crystal; space group; system; theory; valence band maximum below the vacuum level [eV]
tetragonal K5AuI4; I4/mmm, tetragonal; (001) surface plane, 17.3 Å film; DFT-LDA; 5.32
tetragonal ScGeTaO6; P4_2nm, tetragonal; (100) surface plane, 9.3 Å film; HSEsol; 8.93